Simulation summary

The etch step SOCl2(g) → Cl (on 2 Ga) + SOCl (on 1 Ga and 1 O) (SOCl2 breaking its S-Cl bond) on β-Ga2O3(010) (clean surface) (cell area 1.37 nm²) was studied in r2SCAN+rVV10 (remark: not checked against measurements; the surface is metastable, as it has a lower form), where its ΔE‡ relative to the adsorbed reactants equals 0.02 eV, its E(TS) − E(separated reactants) equals -1.34 eV and its reverse barrier equals 1.84 eV.
ZnTe (F-43m) with I on 6.25% of the Te sites (1.1×10²¹ cm⁻³) (periodic array of neutral dopants, at the undoped r2SCAN+rVV10 lattice, no spin-orbit coupling) was studied in HSE06 on r2SCAN geometries (remark: this method missed its lab check), where its calculated band gap change of the undoped host at the same electron concentration in a jellium background equals -0.024 eV.
Within harmonic transition-state theory on rev-vdW-DF2, the reaction H2O2* → 2 OH* on Ir(111) precovered with 1.9 (Cp) per nm² (1.61 nm² cell) (remark: this method missed its lab check on clean surfaces' barriers; the layer has a lower arrangement that the search missed; any barrier to entering the layer is left out) is found to have a common logarithm of the reaction probability per surface collision from the gas phase at 300 °C, layer blocking not included of 0.0.
a free-standing (211) film of 5 cation layers cut from antipolar orthorhombic (Pbca) Hf0.5Zr0.5O2 (indexed on a 10.0 × 5.2 × 5.1 Å cell, Hf and Zr in alternate planes, at +1.5% biaxial strain, bare) was studied in r2SCAN+rVV10 (remark: not checked against measurements; it may have no barrier to the lower form; only metastable; the k-mesh can miss a band edge), where its surface ionization potential on the side where the vacuum level lies higher equals 6.99 eV, its lower of the two faces' vacuum levels minus the valence band edge energy equals 6.95 eV, its electron affinity of the surface with the higher vacuum level equals 2.93 eV, its lower-vacuum-level-side electron affinity equals 2.88 eV and its calculated bandgap energy (counting any surface states) equals 4.06 eV.
Within r2SCAN+rVV10, Fe_5/m-HfO2(-111) with 2.3 terminal OH/nm² and 2.3 bridging OH/nm² (lowest-energy structure lying parallel to the surface) (remark: the flat form isn't level) is found to have a d_min(Fe-Fe) in the cluster of 2.27 Å, a shortest adsorbate–O(surface) distance of 1.98 Å, a net Bader charge of the cluster of 0.73 e, a total Hirshfeld spin moment of the cluster of 16.2 Bohr magnetons and a cluster–substrate binding energy excluding the relaxation of the detached cluster (positive = bound) of 5.30 eV.
Within r2SCAN+rVV10//rev-vdW-DF2, the reaction chd* → cyclo[CH2CHCHCHCHCH]* + H* on Rh(111) precovered with 9.9 F per nm² (1.01 nm² cell, chd: 1,3-cyclohexadiene) (remark: the same calculation in rev-vdW-DF2 missed its lab check on clean surfaces' barriers; the slab's lower magnetic state isn't used) is found to have an activation barrier relative to the adsorbed reactant of 0.09 eV.
Within HISS, substitutional selenium paired with substitutional zinc in silicon (spin magnetic moments of 1 and 0 μB in charge states +1 and 0, respectively) (remark: this method missed its lab check) is found to have a transition level ε(+/0) measured from the VBM of 0.14 eV and a transition level ε(+/0) measured down from the CBM of 1.27 eV.
The reaction O-La(C5H5)2* + H2O → O-La(C5H5)(OH)* + CpH (co-reactant's ligand exchange; following O-H* + LaCp3 → O-La(C5H5)2* + CpH; the grafted La is bonded to two O and two OH of the surface) on α-cristobalite SiO2(101) with 4.9 single silanols per nm² (1.63 nm² cell) was studied in transition-state theory on RPBE//r2SCAN+rVV10 (remark: r2SCAN+rVV10 missed its lab check on barriers; a lower path may exist), where its log10 of the barrier-crossing rate in s⁻¹ per vacant site from the gas phase at 100 °C and 1 Torr equals -2.2, its log10 of the barrier-crossing rate in s⁻¹ per vacant site from the gas phase at 200 °C and 1 Torr equals -1.1, its log10 of the barrier-crossing rate in s⁻¹ per vacant site from the gas phase at 300 °C and 1 Torr equals -0.3, its log10 of the barrier-crossing rate in s⁻¹ per vacant site from the gas phase at 400 °C and 1 Torr equals 0.2, its lg(k/s⁻¹) for passage over the barrier from the adsorbed state at 100 °C equals 4.5 and its lg(k/s⁻¹) for passage over the barrier from the adsorbed state at 200 °C equals 6.5.
The etch step (*Ge)3GeBr + Br(g) → (*Ge)2GeBr2 + *Ge• (Br• breaking the Ge-Ge back bond) on Ge(111) with a full layer of H, one on each top Ge atom (1.25 nm² supercell) was studied in r2SCAN+rVV10 (remark: its electronic state is in doubt), where its length of the Ge–Br bond formed in the reaction, in the product geometry equals 2.41 Å.
Within LAK on r2SCAN geometries, a Ga atom (bonded to 4 O; 2.41 Å from the defect) at interstitial H (charge -1; as a hydroxyl; nearest metals Ga at 2.3 Å, Ga at 2.4 Å, In at 2.5 Å, Ga at 2.6 Å and In at 2.9 Å) in amorphous In-Ga-Zn oxide (In:Ga:Zn = 1:2:1) (remark: such values missed their lab check; a learned potential made the glass; metals trap two of the electrons, and in HSE06 such forms are almost never as stable as charge +1; includes a lasting rearrangement of the glass) is found to have a ⁷¹Ga quadrupole coupling constant (C_Q) of -15.8 MHz.
Within DFT (PBEsol), zirconium nitride (Fm-3m) (held under 4 GPa hydrostatic compression) is found to have a cell length a of 4.531 Å. As measured, ZrN (NaCl type, Fm-3m) at ambient pressure has a = 4.567 Å.
the reaction MoCp(CO)2(NO)* → MoCp(CO)(NO)* + CO* on Mo(110) precovered with 6.8 O per nm² (supercell area of 1.75 nm²) was studied in optB88-vdW//rev-vdW-DF2 (remark: the same calculation in rev-vdW-DF2 missed its lab check on clean surfaces' barriers; the barrier may be too high, as the path starts above the reactants' lowest state), where its transition-state energy referenced to the vapor-phase reactant equals -4.25 eV and its coverage-induced shift of the transition-state energy from its clean-surface value, both relative to the gas phase equals 1.17 eV.
Within hybrid DFT (HSE06), germanium incorporated on the zirconium sublattice paired with nitrogen incorporated on the oxygen sublattice in m-zirconia (most favourable atomic arrangement for each defect charge) (remark: not checked against measurements) is found to have a lowest diagonal component of the elastic dipole tensor in its principal axes, for charge state +3 and a Fermi level at the valence band edge (positive if it swells the crystal) of -0.7 eV, a middle of the three eigenvalues of the elastic dipole P, charge state q = +3, Fermi level pinned at the VBM, P > 0 for expansion of 4.2 eV and an elastic dipole tensor, max. principal value (q = +3, EF at VBM, > 0 for expansion) of 7.8 eV.
An O atom (bonded to 2 In and 2 Zn; 3.78 Å from the defect) at an O vacancy with one H 2.6 Å away (charge -1; as H on metal; the missing O was bonded to 2 In and 2 Zn; the metals nearest to the vacant site are In at 1.6 Å, In at 2.0 Å, Zn at 2.2 Å, Zn at 2.3 Å and Ga at 3.4 Å) in reduced-density amorphous InGaZnO4 (ρ = 5.24 g cm⁻³) was studied in LAK on r2SCAN geometries (remark: such values missed their lab check; a learned potential made the glass; metals trap two of the electrons, and in HSE06 such forms are almost never as stable as charge +1), where its C_Q(¹⁷O) equals 1.62 MHz.
Within DFT (r2SCAN), an O atom (bonded to 2 Ga and 1 Zn; 3.83 Å from the defect) at an O vacancy (charge 0; the missing O was bonded to 2 Ga and 2 Zn; nearest metals Ga at 1.2 Å, Ga at 1.6 Å, Zn at 2.4 Å, Zn at 2.4 Å and Zn at 3.4 Å) in amorphous Ga-Zn oxide (Ga:Zn = 1:1) (remark: not checked against measurements; a learned potential made the glass; with the core hole its sign may differ) is found to have an O 1s binding energy shift in the initial-state approximation, relative to the O mean in the pristine film of -0.35 eV and an O 1s binding energy shift without final-state effects, relative to the same atom in the absence of the defect of -0.10 eV.
Calcium incorporated on the gallium sublattice paired with scandium incorporated on the gallium sublattice in gallium nitride (charge 0, spin 1/2, about C1 symmetry, nucleus: Ca with 4 N at 2.19 to 2.25 Å, part of the defect, 2.25 Å from the atom with the most spin) was studied in DD-PBE0 on HSE06 geometries, where its calcium-43 NQCC equals -3.25 MHz and its Voronoi spin population of the atom equals 0.041 electrons.
Gallium incorporated on the aluminum sublattice paired with magnesium incorporated on the aluminum sublattice in alpha-alumina (R-3c) (charge +1, spin 1, about C1 symmetry, nucleus: Ga with 6 O at 1.90 to 2.06 Å, part of the defect, 4.86 Å from the atom with the most spin) was studied in hybrid DFT (HSE06), where its ⁶⁹Ga quadrupole coupling constant equals 9.78 MHz, its nuclear quadrupole coupling asymmetry η equals 0.43, its Voronoi spin population of the atom equals 0.001 electrons, its s-projected spin magnetization within the atom's PAW sphere equals -0.001 electrons and its atomic d spin population ρd (PAW sphere) equals 0.002 electrons.
the reaction Ni(iPr-dad)2* → Ni(CH3CH(CH3)NCHCHNC(CH3)CH3)(iPr-dad)* + H* on Al/Ni-terminated NiAl(110) precovered with 8.5 H per nm² (1.64 nm² cell, iPr-dad: 1,4-diisopropyl-1,4-diazabutadiene) was studied in harmonic transition-state theory on RPBE//rev-vdW-DF2 (remark: any barrier to entering the layer is left out; may be too fast, as any rise to the separated fragments isn't counted), where its common logarithm of the reaction probability per surface collision from the gas phase at 300 °C, layer blocking not included equals -23.9.
Within rev-vdW-DF2, CH3CH2NH2* → CH2CH2NH2* + H* on Co/Si-terminated CoSi2(110) (remark: this method missed its lab check) is found to have an activation barrier relative to the adsorbed reactant of 0.96 eV and a transition-state energy referenced to the vapor-phase reactant of -0.30 eV.
An O atom (bonded to 3 Hf at 2.02 to 2.21 Å; 2.2 Å from the defect's centre; 4.1 Å into the amorphous HfO2 from the interface) at an O vacancy (charge +2; 3.1 Å into the amorphous HfO2 from the interface) in a stack of a-HfO2 on monolayer MoS2 was studied in HSE06 ΔSCF on HSE06+D3(BJ) geometries (remark: atoms' shifts narrowly missed their lab check; one small model of the interface), where its EB − ⟨EB⟩ for O 1s (average taken inside the amorphous HfO2 without the defect) equals 0.84 eV.
Within PW6B95-D3(BJ)//ωB97X-D3(BJ), the pre-reaction complex of the gas-phase protolysis Sc(OH)2Cl + H2O → Sc(OH)3 + HCl (spin singlet) (remark: not checked against measurements) is found to have an enthalpy at 298 K with respect to the infinitely separated reactants of -94.1 kJ mol⁻¹.
a slab model of the orthorhombic Pca21 ZrO2 (010) surface (free-standing, 6 cation layers) (polar c axis, 2×1 cell, bare, Si-doped with 1 Si replacing Zr per 54 Å² cell, dopants in the second cation layer) was studied in PBEsol on r2SCAN+rVV10 geometries (remark: the same calculation in r2SCAN+rVV10 missed its lab check), where its segregation energy E_seg with respect to the middle of the film (negative values favor segregation) equals -0.149 eV per Si.
Cd-doped wurtzite ZnO with Cd on 8.33% of cation sites ((0001) film, εxx = εyy = +1%, single SQS cell (Zn44Cd4O48), single ferroelectric domain) was studied in DFT (PBEsol) (remark: the same calculation in r2SCAN+rVV10 missed its lab check; the gap is narrow, which makes responses unsure), where its d33,eff of a clamped film along the film normal equals 7.62 pm/V.
The nitrogen self-interstitial paired with the nitrogen self-interstitial in aluminum nitride (charge 0, C1 symmetry, local vibrational mode: the 3rd highest of 3) was studied in PBEsol at r2SCAN's lattice, where its harm. freq. equals 1031 1/cm.